Computed values

Formula & System & Functional & Calculated bandgap energy [eV] \\
\hline
Mo$_{2}$S$_{3}$Se & two-dimensional crystal & HSE06 hybrid DFT & 2.1 \\